DFT results

Q: What does r2SCAN+rVV10 give for a shorted capacitor of polar (Pca21) Hf0.5Zr0.5O2 (001) on Ti-ended TiN(111) and under Al(111) (8 cation planes thick, ordered alloy, rock-salt TiN and fcc Al strained to fit the film, abrupt single-domain model, polarization counted from cubic fluorite) (remark: not checked against measurements)?
A: The lower principal strain of the bottom electrode to fit the film (positive if tensile) is 1.2 %, the higher principal strain of the bottom electrode to fit the film (positive if tensile) is 1.4 %, the lower principal strain of the top electrode to fit the film (positive if tensile) is -6.9 % and the higher principal strain of the top electrode to fit the film (positive if tensile) is 3.2 %.